DFT results

* GaAl<sub>4</sub>As<sub>5</sub> [R3m]: HSE computed energy band gap 1.92 eV
* BaSrGa<sub>3</sub> [Cmcm]: r²SCAN density 4.84 g/cm³, signed distance to the hull of all other phases (positive above) 20 meV/atom, E<sub>coh</sub> per atom 3.01 eV per atom, N(E<sub>F</sub>) 0.69 per eV per atom
* Mn2TiSi [Fm-3m]: r²SCAN K<sub>0</sub> 215 GPa
* CaAgNiReO<sub>6</sub> [P2<sub>1</sub>], temperature: 300: r2SCAN+U Γ<sub>4ph</sub>/Γ<sub>total</sub> of heat-carrying phonons at room temperature (r2SCAN+U, BTE) 6.0 %, thermal-conductivity-weighted median phonon mean free path Λ<sub>50</sub> at room temperature (Boltzmann transport, r2SCAN with Hubbard U) 42.7 nm
* Ge<sub>2</sub>ON<sub>2</sub> [Amm2], temperature: 300: Boltzmann equation in PET-MAD, on a structure that the potential relaxed and DFT didn't average phonon thermal conductivity at room temperature from Boltzmann transport with an ML potential 24.46 W/mK, MLIP-BTE lattice thermal conductivity κ<sub>L</sub> in the best-conducting direction at room temperature 41.93 W/mK, lowest directional lattice thermal conductivity at room temperature from the Boltzmann transport equation with a machine-learning interatomic potential 15.00 W/mK, max-to-min anisotropy ratio of the phonon thermal conductivity at room temperature from BTE calculations with a machine-learned force field 2.80, average isotopically pure lattice thermal conductivity at room temperature (BTE, machine-learning potential) 26.02 W/mK, mean ratio of phonon linewidth to phonon frequency at room temperature from the Boltzmann equation with MLIP force constants 0.74 %
* CdSn<sub>2</sub>I<sub>6</sub> [C2/m]: HSE06 with spin-orbit coupling where it matters, at 300 K HSE06 density-of-states hole mass m<sub>dh</sub> 2.33 mₑ
* K<sub>5</sub>CaCu<sub>5</sub>O<sub>6</sub> [C2/m]: r2SCAN+U density 3.50 g/cm³, signed distance to the hull of all other phases (positive above) 55 meV/atom
* Zr4N3 [P4/mmm], (101) surface: GGA-PBEsol surface energy σ 2.10 J m-2
* ZnAl<sub>2</sub>Te<sub>4</sub> [P-42c]: HSE total magnetic moment per atom 0.00 μB per atom
* PbCu<sub>2</sub>SnS<sub>4</sub> [P3<sub>1</sub>], temperature: 300: Boltzmann equation in PET-MAD, on a structure that the potential relaxed and DFT didn't mean ratio of phonon linewidth to phonon frequency at room temperature from the Boltzmann equation with MLIP force constants 10.42 %
* TeSeO<sub>4</sub> [Ima2]: HSE computed minimum direct energy gap 4.44 eV, computed band gap including spin-orbit coupling 4.15 eV, density 4.63 g/cm³, signed distance to the hull of all other phases (positive above) -22 meV/atom [experimental value: TeSeO4 (Cc): density = 4.927 g/cm³ (X-ray diffraction)]
* Ru2GeSi [P21], temperature: 600, bands: hse06, doping: 19: r2SCAN's bands fitted to HSE06's (with spin-orbit coupling) HSE06+SOC band gap of the bands used (negative for band overlap) 0.53 eV
* CrS [Cccm]: r²SCAN maximum atomic magnetic moment μ<sub>max</sub> 3.31 μB, magnetisation μ<sub>0M</sub> 0.00 T, energy change from FM to the most stable non-FM ordering -16 meV per magnetic atom [experimental value: CrS (C2/c): ordered moment = 3.4 μB (for Cr, 77 K)]
* monoclinic Cu<sub>2</sub>SiS<sub>3</sub> [Cc], gap: HSE06, wavelength: 237, period: 100, width: 30, height: 150: r2SCAN with the gap of HSE06, with independent particles refractive index n of the film at 237 nm 2.65, film extinction coefficient at 237 nm 1.61
* Tl2Hg4GaCl9 [P-1]: HSEsol ion-clamped dielectric constant 3.42, lowest optical phonon frequency at Γ 11 1/cm, highest zone-centre vibrational frequency including the LO shift 408 1/cm
* KBaTiNbO<sub>6</sub> [R3m]: r²SCAN maximum thickness-extensional electromechanical coupling k_t² 51.2 %, maximum longitudinal piezoelectric constant e<sub>33</sub> 7.07 C m⁻², maximum effective transverse piezoelectric coefficient e<sub>31</sub>,f 15.30 C m⁻², maximum piezoelectric voltage constant g<sub>33</sub> 118.2 mV m/N, largest ratio of the squared effective piezoelectric coefficient e<sub>31</sub>,f to the absolute permittivity 139.3 GPa, hydrostatic piezoelectric coefficient d<sub>h</sub> 24.7 pC/N
* InGa<sub>4</sub>Al<sub>5</sub>Sb<sub>8</sub>As<sub>2</sub> [P2], (20-1)-oriented surface: r²SCAN surface energy σ 0.61 J m-2
* KHg [P-1], (10-1)-oriented surface: r²SCAN surface energy σ 0.23 J m-2
* KFePtO<sub>4</sub> [Pnma]: Boltzmann equation in r2SCAN+U coherence fraction κ<sub>C</sub>/κ<sub>L</sub> at room temperature (r2SCAN+U, BTE) 3.49 %, mean relative phonon linewidth at room temperature (r2SCAN+U) 1.6 %
* CuAl<sub>2</sub>AsSe<sub>2</sub> [I-4m2]: HSE computed minimum direct energy gap 1.83 eV
* LiGaTi2O6 [R3]: r²SCAN cell volume per atom 9.9 Å³/atom
* Nb6InSb [Pm-3], (110) surface: r²SCAN surface energy σ 2.06 J m-2
* LaSiSb [Cmcm], (041)-oriented surface: r²SCAN work function Φ 4.27 eV
* MgS [F-43m], temperature: 300: Boltzmann equation in the hybrid HSE06 average lattice thermal conductivity at room temperature (HSE06) 42.3 W/mK, lowest directional lattice thermal conductivity at room temperature from the Boltzmann transport equation with HSE06 42.28 W/mK, ratio of κ<sub>L</sub> along the most conductive direction to that along the least conductive at room temperature (Boltzmann transport, HSE06) 1.00, mean relative phonon linewidth at room temperature (BTE, HSE06) 0.65 %, ratio of coherences' conductivity κ<sub>C</sub> to total lattice thermal conductivity at room temperature (Boltzmann equation, HSE06) 0.45 %